Computed values

* orthorhombic Cd2Ag2AsPO8 (space group Amm2): DFT-LDA harmonic mean of the directional hole effective masses 2.161 m0, max. Γ phonon freq. (computed cell) 1017 1/cm, mixing enthalpy with respect to Cmcm CdAgPO4 and Cmcm CdAgAsO4 4.250 meV per atom